Within GGA-PBE, a slab model of the (010) surface of indium gallium aluminum arsenide InGaAlAs₃ (film thickness ca. 10 Å, Miller indices {100} in the underlying tetragonal lattice, P substitution at the outermost As positions) is found to have a mean distance to the nearest neighbour of 2.462 Å, a height between the outermost atoms of 8.687 Å and a distance from a replaced site to the nearest atom of the rest of the film of 2.376 Å.
Within r²SCAN, a (100)-oriented surface of monoclinic niobium phosphide NbP₂ (No. 12) (11.6 Å thick film) is found to have a work function of 3.7 eV.
Within PW91, the (001) surface of TiGeSi (C2/c) (10.8 Å film) (remark: doubtful: it includes the strain energy of another functional's geometry) is found to have a surface energy of 1.6 J/m2.
Within HSE06@PBE, a (100)-oriented surface of alpha-CdO₄S (9.9 Å thick film) is found to have an electron affinity of 4.4 eV.
Within LDA, a (112̄0)-oriented surface of hexagonal intermetallic MoRu (No. 187) (6.9 Å thick film) is found to have a work function of 4.5 eV.
Within GGA-PBEsol, a (010)-oriented surface of monoclinic ordered GaP₀.₈As₀.₂ (No. 8) (7.8 Å thick film) is found to have a surface energy of 0.8 J/m2.
A (100)-oriented surface of tetragonal ordered InP₀.₄As₀.₄Sb₀.₂ (No. 119) (6.5 Å thick film) was studied in GGA-PBE (remark: doubtful: the gap is so narrow that the bands may be crossed or inverted), where its calculated band gap equals 0.1 eV.
rhombohedral lithium indium silver oxide LiInAg₆O₄ (No. 166) was studied in GGA-PBEsol, where its elastic constant C11 equals 75.51 GPa, its elastic constant C12 equals 76.86 GPa, its elastic constant C13 equals 70.53 GPa, its elastic constant C33 equals 65.78 GPa, its elastic constant C44 equals 1.26 GPa and its highest zone-centre vibration of the computed cell equals 627.2 cm⁻¹.